{"formula": "V2Pd5Pt intermetallic", "sg": "I4/mmm, no. 139", "xc": "WC", "density of states N(E) averaged over approximately EF ± 0.4 eV [states/eV per atom]": 1.044, "spin polarization P close to the Fermi level [%]": 73.00, "maximum local spin moment [Bohr magnetons]": 1.329}